Calculated properties

| crystal | symmetry | method | remark | formation energy [eV/atom] | measured |
|---|---|---|---|---|---|
| tetragonal AgNbMoAl | P4mm | HSE06 | - | 0.13 | - |
| orthorhombic Mg4MnSe2Te3 | Imm2 | PET-OMat-S (machine-learned potential) | not the ground state | -0.86 | - |
| Ti2TaC3 | Immm | PET-OMat-S (machine-learned potential) | - | -0.86 | - |
| tetragonal Rb2SF4Br2 | I4/mmm | LDA | - | -1.97 | - |
| monoclinic Hf2SnSe5Te | Cm | rVV10 | - | -0.86 | - |
| orthorhombic HfVWSi6 | Fmm2 | r²SCAN | - | -0.29 | - |
| tetragonal BaPbNb2N2O4 | I4mm | r²SCAN | - | -2.10 | - |
| ZnSiO3 | R3c | MS-PBEl | doubtful: the cell isn't fully relaxed | -1.94 | ZnSiO3 (phase not stated): formation enthalpy = -1260 kJ/mol (298 K) |
| tetragonal AlIn3Te4 | I422 | PET-OMat-S (machine-learned potential) | - | -0.18 | - |
| cubic MgPtPdSi | F-43m | PBEsol | - | -0.66 | - |
| monoclinic Zn3CdO2Se2 | C2 | PBEsol | - | -0.92 | - |
| PtPdSn | C2/m | r²SCAN | - | -0.42 | - |